compound  symmetry  case  method  remark  isotropic component of the ⁹¹Zr hyperfine tensor [MHz]
monoclinic ZrO$_2$  P2$_1$/c  interstitial O, charge +1, spin 1/2, about C1 symmetry, nucleus: Zr with 8 O at 2.10 to 2.30 Å, 2.19 Å from the atom with the most spin  DD-PBE0 on HSE06 geometries  this charge is never the stable one; the isotropic part is numerically unsure by about 3 MHz; the isotropic part lacks core polarization  8.54
HfZrO$_4$  Pc  O–O defect pair (O$_\text{i}$–O$_\text{i}$), polar orthorhombic phase, Hf and Zr in alternate (001) planes, charge -1, spin 1/2, about C1 symmetry, nucleus: Zr with 9 O at 2.04 to 2.82 Å, 2.1 Å from the atom with the most spin  PBEsol on HSE06 geometries  this charge is never the stable one; the isotropic part is numerically unsure by about 3 MHz; the isotropic part lacks core polarization  11.5